First-principles data

| compound | system | theory | remark | C_Q(¹⁷O) [MHz] |
|---|---|---|---|---|
| amorphous form of InGaZnO4 | O atom (bonded to 3 In and 1 Zn at 2.11 to 2.35 Å), defect-free, melt-quenched sample 1 | LAK on r2SCAN geometries | such values missed their lab check; a learned potential made the glass | -1.60 |